First-principles data

Br₄C₆O₆Ru₂ (C2/m), at 2 GPa; HSE06+D3; longest distance from Br to its first shell of neighbours: 2.556 Å; change in volume: -12.08 %
BrH₃Pb (Cmc2₁), at 7.5 GPa; HSE06+D3; longest distance from Br to its first shell of neighbours: 2.957 Å; change in volume: -28.05 %
C16H4Br4N4 (P-1); HSE06+D3; longest distance from Br to its first shell of neighbours: 1.872 Å
Br₄GaHg (P1̄), +1.5% biaxial strain in the (001) plane; HSE06+D3; longest distance from Br to its first shell of neighbours: 2.629 Å; strain normal to the (001) plane: -0.698 %
AlBrI₂ (P1̄), at 2 GPa; HSE06+D3; longest distance from Br to its first shell of neighbours: 2.247 Å; change in volume: -19.88 %
Br₄Li₂Mg (Cmmm); HSE; longest distance from Br to its first shell of neighbours: 2.763 Å